Compound & Space group & Theory & Calculated min. direct gap [eV] \\
\hline
lead oxide (PbO2) & Pnma, #62 & DFT-HSE06 & 0.76 \\
ytterbium nickel aluminum oxide (Yb6Ni3Al7O24) & R-3c, #167 & r2SCAN+U & 0.62 \\
cesium mercury iodide (Cs2HgI4) & P21, #4 & DFT-PBE & 2.18 \\
Be3SeS2 & P3m1, #156 & DFT-HSE06 & 5.09 \\